| Formula | Symmetry | Case | Theory | Remark | Result |
|---|---|---|---|---|---|
| ordered Cs0.25Rb0.5Li0.25F | Imm2, No. 44 | - | HSE06 | - | E_f -2.71 eV atom⁻¹ |
| NiRu3 | Pmm2, No. 25 | - | PBEsol | without LO-TO splitting | highest phonon wavenumber at q = 0 (without LO–TO splitting) 264 cm^-1 |
| AgGe2S4Y | P2/m, No. 10 | - | r²SCAN | - | E_f -0.81 eV atom⁻¹ |
| MnNbAl | P63/mmc | on the lattice of TiNbAl | PBEsol | - | total magnetic moment per atom 0.79 μB/atom |